DFT results

## (11-20)-oriented 4H-SiC with its surface capped by H atoms, neutral Ga atom on Si's site, cell area 1.07 nm²
r2SCAN+rVV10 results
remark: charges from the smooth valence density
Bader charge of the Ga atom (in the top atomic layer): 1.18 e
Bader charge of the Ga atom (in the second atomic layer): 1.24 e
Bader charge of the Ga atom (in the third atomic layer): 1.24 e
Bader charge of the Ga atom (in the fourth atomic layer): 1.24 e
Bader charge of the Ga atom (in the fifth atomic layer): 1.24 e
Bader charge of the Ga atom (in the top atomic layer, without that site's H): 1.19 e

## bare β-Ga2O3(010), top Ga atom (originally bonded to 3 O) carrying 1 OiPr (the surface has 1 H on its O atoms), 1.37 nm² cell
r2SCAN+rVV10 results
remark: a state may be metastable; the surface is metastable, as it has a lower form
atoms-in-molecules (AIM) Bader charge of Ga: 1.93 e
Σq_Bader over the ligands: -0.58 e
Δz of the Ga atom (positive outward): 0.37 Å
minimum Ga-surface bond length: 1.78 Å
number of bonds anchoring the gallium atom to the surface that remain: 3

## GaF3(01-12) at its fivefold site, top Ga atom (originally bonded to 5 F) carrying 1 dmae (the surface has 1 F fewer; dmae = 2-dimethylaminoethoxide), 2.01 nm² cell
r2SCAN+rVV10 results
atoms-in-molecules (AIM) Bader charge of Ga: 2.12 e
Σq_Bader over the ligands: -0.40 e
Δz of the Ga atom (positive outward): 0.51 Å
minimum Ga-surface bond length: 1.90 Å
number of bonds anchoring the gallium atom to the surface that remain: 4